crystal & space group & functional & result \\
\hline
TlCrH2Cl8 & P-1 & r²SCAN+U+rVV10 & formation energy -0.9 eV/atom \\
BiSc6O12 & R-3 & r2SCAN & mean Bader charge (Bi) 2.66 e; mean Bader charge (Sc) 2.12 e; mean Bader charge (O) -1.28 e \\
orthorhombic TaCr$_2$Si$_6$ & C222 & r2SCAN & shear modulus 158 GPa; Young's modulus 370 GPa; Poisson ratio 0.17; density 6.59 g/cm³; hydrostatic bulk modulus 188 GPa; universal anisotropy index 0.02 \\
monoclinic Rh$_4$Ge$_3$As & Pm & r2SCAN & volume 15 Å³/atom \\